Calculated properties

thermal ALD of Ir on Ir(100) from Ir(EtCp)(cod), then HCOOH, doses: 10 Pa for 2 s then 100 Pa for 10 s, with 5 s purges, cod: 1,5-cyclooctadiene | a mean-field microkinetic model on rev-vdW-DF2 (worse than guessing on published processes) (remark: this model missed its lab check; the model has no sink for the precursor's carbon, so any that stays limits growth; no growth of Ir, with solid C favoured; that may be false, as this functional puts deposition too far uphill) | net per-cycle Ir growth at 100 °C 0.00 atoms/nm² | net per-cycle Ir growth at 200 °C 0.00 atoms/nm² | net per-cycle Ir growth at 300 °C 0.00 atoms/nm²
thermal ALD of IrSi on Si-terminated IrSi(011) (axes b < a < c) from Ir(CH2CHCH2)3, then SiH3CH3, doses: 10 Pa for 2 s then 100 Pa for 10 s, with 5 s purges | a mean-field microkinetic model on r2SCAN+rVV10//rev-vdW-DF2 (worse than guessing on published processes) (remark: this model missed its lab check; growth from the precursor alone may be false; the model has no sink for the precursor's carbon, so any that stays limits growth; no growth of IrSi, with solid C favoured; that may be false, as this functional puts deposition too far uphill) | net per-cycle Ir growth at 200 °C 0.00 atoms/nm² | net per-cycle Si growth at 200 °C 0.0059 atoms/nm²